Pt2S3Se, sheet by DFT (PBEsol) -> ionization energy 6.08 eV
Zn4STe3 (I-42m), (100) surface, 8.8 Å thick layer by PBEsol+D3 -> ionization energy 4.59 eV
AuSnInSe3 (Cmcm), (010) surface, 13.9 Å thick layer by DFT (PBEsol) -> ionization energy 4.96 eV
InTeS (P2_1/c), (001) surface, 13.2 Å thick layer by PBEsol+D3(BJ) -> ionization energy 5.34 eV
ZnO (zinc oxide) (I4/m), (110) surface, 5.8 Å thick layer by DFT (PBEsol) -> ionization energy 5.88 eV [measured: ZnO (P63mc): ionisation energy = 7.4 eV]
Mo2SSeTe2 (Cm), 2D sheet, 2-layer stack by rVV10 (remark: doubtful) -> ionization energy 5.15 eV
Zn2SnGeAs4 (I-4), (100) surface, 8.6 Å thick layer by DFT (r2SCAN) -> ionization energy 5.10 eV
Ge5S2Se2Te (R3m), (11-20) surface, 3.9 Å thick layer by DFT (LDA) -> ionization energy 5.00 eV